Simulation summary

N on S's site in free-standing monolayer WS2 (2H) under 4% biaxial tension | r²SCAN+rVV10 | most stable charge with Fermi level in mid gap: 0.00 e
P on S's site in free-standing monolayer 2H-MoS2 | dielectric-dependent range-separated hybrid r²SCAN | most stable charge with Fermi level in mid gap: -1 e | highest stable charge: 0.00 e | lowest stable charge: -1 e
substitutional Cl at one Se site next to a vacant Se site in the same Se plane of freestanding single-layer 2H-WSe$_{2}$ | HSE06 | most stable charge with Fermi level in mid gap: 0.00 e | highest stable charge: 1 e | lowest stable charge: -1 e
an adatom of Se on free-standing monolayer 2H-MoTe2 | dielectric-dependent range-separated hybrid r²SCAN (remark: a charge is only barely stable) | most stable charge with Fermi level in mid gap: 0.00 e | highest stable charge: 0.00 e | lowest stable charge: -1 e